Computed values

Crystal, System, Theory, Remark, Isotropic ⁶³Cu hyperfine coupling a [MHz], Axial ⁶³Cu hyperfine coupling b (A∥ = a + 2b) [MHz]
silicon-I, "Cu–Ge defect pair (Cu_{i}–Ge_{Si}), charge 0, spin 1/2, about C2v symmetry, nucleus: Cu with 9 Si at 2.42 to 2.76 Å and 1 Ge at 2.79 Å, part of the defect and with the most spin", HSE06, transition-metal guests' couplings missed their lab check; probably depends on the cell's size, 1417, -0.33